First-principles data

zero-bias (short-circuit) capacitor with Rh(110) contacts on both sides of a P21/c HfO2(001) layer, d = 8 cation planes, strain-clamped to the polar phase, the 2-fold a axis along the polar phase's long axis, fcc Rh coherently strained to it, sharp single-domain model by PBEsol on r²SCAN+rVV10 geometries (remark: not checked against measurements) -> energy relative to the same capacitor with the film in the polar phase -53 meV per formula unit, areal interface-plus-field energy relative to the polar capacitor 0.00 J m-2
a shorted capacitor of tetragonal (P42/nmc) ZrO2 (100) between Ru(0001) electrodes, 8 cation planes thick, clamped to the polar phase's lattice, pseudocubic indices, fourfold axis in the plane along the polar phase's long axis, hcp Ru strained to fit the film, abrupt single-domain model by PBEsol with a finer k-mesh on r²SCAN+rVV10 geometries (remark: not checked against measurements; the electrode is strained by up to 5.5%; the film's middle turned polar) -> energy relative to the same capacitor with the film in the polar phase 34 meV per formula unit